DFT results

Task: estimate the MACE-MPA-0 (machine-learned potential) result for ordered BeHg0.5Zn1.5O3 (#156).
Answer: shear modulus (Hill average) 21.52 GPa, Young's modulus (Hill average) 61.13 GPa, elastic constant C11 138.4 GPa, elastic constant C12 117.2 GPa, elastic constant C13 91.15 GPa and elastic constant C33 314.2 GPa